- HfN (P63/mmc): GGA-PBEsol density 13.57 g/cm³, mean distance to the nearest neighbour 2.280 Å, lattice constant a 3.113 Å, lattice constant c 5.610 Å, mean distance from the Hf site to its 6 nearest neighbours 2.280 Å; vs measured: HfN (NaCl type, Fm-3m): density = 13.8 g/cm³ (X-ray density)
- InB₅N₃P₃ (P3m1, #156): rev-vdW-DF2 density 3.586 g/cm³, mean distance to the nearest neighbour 1.796 Å, lattice constant a 3.021 Å, lattice constant c 17.80 Å, mean distance from the In site to its 3 nearest neighbours 2.160 Å